Formula  System  Theory  Binding energy of the lowest direct exciton [eV]  Energy of the lowest bright exciton [eV]  Refractive index at 589 nm with excitons  observed
scheelite-type CaMoO<sub>4</sub>  (110) biaxial strain, ε = +1%  HSE06+BSE  1.448  3.951  2.069  unstrained CaMoO4 (powellite, tetragonal, I41/a): refractive index = 1.974 (at 589 nm)